DFT results

- monolayer SnS₂ contacted by WSi₂ (110): r2SCAN+rVV10 with HSE06 band edges (remark: the sheet didn't stay whole; this method failed a lab check: a barrier's change between two contacts, against spectra) n-SBH 0.413 eV, p-SBH 2.051 eV